DFT results

(2×1) reconstruction of clean Si(001), band of the bend of GeH bonded to three Si (2 modes per cell) at the reacting site after the step SiH3CH3(g) → SiH2CH3* + H* (at neighbouring atoms of two dimers in one row (bare Ge and bare Ge)), 2.4 nm² cell; PBEsol (remark: the product may have lower forms); intensity-weighted mean harmonic frequency: 542 cm⁻¹
α-cristobalite SiO2(101) with 4.9 single silanols per nm², band of the bend of OH bonded to Si (mixed with the Si-O stretch of OH bonded to Si; the lower in wavenumber of 2 such; 3 modes per cell) at the reacting site before the step O-H* + Si(nPr)Cl3 → O-Si(nPr)Cl2* + HCl, 1.6 nm² cell; PBEsol (remark: such values missed their lab check in r2SCAN+rVV10); intensity-weighted mean harmonic frequency: 911 cm⁻¹